crystal  symmetry  case  functional  result
Ge₂SiN₄  Imma, no. 74  -  GGA-PBEsol  longest Ge bond length in the first coordination shell 1.991 Å
K₆MnSe₄  P6₃mc, no. 186  ↑↓↑↓ spin stacking of (0001) planes  r2SCAN0  calculated band gap 3.49 eV
PbAl₂ZrO₆  I4̄2m, no. 121  -  GGA-PBEsol  lattice parameter a 5.222 Å; lattice constant c 7.585 Å; density ρ 7.201 g cm⁻³; avg. NN distance r_NN 1.997 Å
AgAuIn₂O₄  P6̄m2, no. 187  -  GGA-PBEsol  V/N 14.6 Å3/atom